Calculated properties

- H-terminated Si(100)-(2×1), one H per surface dimer atom, reaction Si-H* + TiBr4 → Si-Br* + TiHBr3, 1.18 nm² cell: r2SCAN+rVV10 Si–Br separation at the saddle point for the bond that forms 2.39 Å, Ti–H separation at the saddle point for the bond that forms 1.75 Å, Si–H separation at the saddle point for the bond that breaks 2.03 Å, Ti–Br separation at the saddle point for the bond that breaks 2.67 Å, lower limit of the transition-state imaginary frequency 52 cm^-1, ZPE contribution to the energy of the transition state measured from the separated reactants -0.03 eV
- β-Si3N4(0001) with surface densities of 6.0 NH2/nm² and 6.0 NH/nm², etch step (*N)2(*NH)Si(NH2) + HBr(g) → (*N)2(*NH)SiBr + NH3(g) (HBr replacing NH2), 1.50 nm² cell: r2SCAN+rVV10 (remark: the saddle covers only a later part of the step) interatomic Si-Br distance in the activated complex (bond made by the reaction) 2.85 Å, interatomic N-H distance in the activated complex (bond made by the reaction) 1.02 Å, interatomic Br-H distance in the activated complex (bond cleaved by the reaction) 2.65 Å, interatomic Si-N distance in the activated complex (bond cleaved by the reaction) 2.73 Å, lower bound on the magnitude of the transition-state imaginary frequency 176 cm^-1